Simulation summary

We ran HSEsol on the (100) surface plane of BaMg₂AuAg [I4mm] (8.9 Å film) and found that its E_vac − EF is 3.3 eV.

When ZrTiAs [I4/mmm] is calculated with DFT-r2SCAN, the unit-cell parameter a is 3.778 Å, the unit cell dimension c is 14.88 Å, the density is 6.695 g cm⁻³, the average nearest-neighbor distance is 2.713 Å and the minimum nearest-neighbour distance is 2.671 Å. Experiment gives it a = 3.793, c = 14.802 Å (La2Sb type).

When a neutral Te interstitial in Y6AlTe2 [P-62m] (27-atom cell, from the pure elements) is calculated with DFT-HSE06 (remark: doubtful: it includes the strain energy of another functional's geometry), the formation energy is -0.4 eV.

We ran PET-MAD-S 1.6 (machine-learned potential) on P substituting for Te in MoCu3Te4 [P-43m] (1 in 16) and found that its energy of substitution is 0.1 eV.

We ran DFT-r2SCAN on neutral antisite Mg on the Zr sublattice (next to 4 Mg, 2 Sc and 6 Zr) in MgScZr₂ [Pmm2] (32-atom cell, from the pure elements) and found that its formation energy is 0.3 eV.

When MgAu₂Al [I4/mmm] is calculated with DFT (LDA), the density of states within about 0.4 eV of the Fermi energy is 0.273 states/eV per atom.

We ran HISS on Ti4Au4AlTl3 [P-43m] and found that its cell volume per atom is 20 A^3/atom.

We ran DFT-PBEsol on a neutral I interstitial in SrI4 [P-1] (30-atom cell) and found that its net spin magnetization integrated over the cell is 1 μB and its maximum local spin moment is 0.268 μB.

We ran r2SCAN+D3(BJ)-ATM on InSe3 [P1] and found that its cell volume per atom is 29 A^3/atom.

When a 2D form of ScTaS₄ [P2/m] (2 layers) is calculated with sX-LDA, the calculated lowest direct bandgap is 0.351 eV.

We ran DFT-PBEsol on neutral antisite In on the La sublattice in La₃Rh₂CuIn₃ [P31m] (27-atom cell) and found that its density of states within about 0.4 eV of the Fermi energy is 0.619 states/eV per atom.

When the (100) surface plane of V₇Mo₂ [C2/m] (9.0 Å film) is calculated with HISS, the density of states within about 0.2 eV of the Fermi energy is 0.633 states/eV per atom.

When LaCo2Ga5 [Immm] is calculated with DFT-PBEsol, the ΘD (elastic) is 328.8 K.

We ran DFT-r2SCAN on the (100) surface plane of GaAl₄As₂Sb₃ [I4̄m2] (4.2 Å film) and found that its IP is 5.2 eV.

When the (311) surface plane of purple plague (gold dialuminide) (16.3 Å film) is calculated with DFT-HSE06, the calculated E_gap is 0.0 eV. When bulk AuAl2 (Fm-3m) is measured, the band gap is 0 eV (a metal, no gap).

We ran DFT-r2SCAN on a 2D form of Sb₂AsSe₂ [C2/m] (2 layers) and found that its electron affinity χ is 3.8 eV.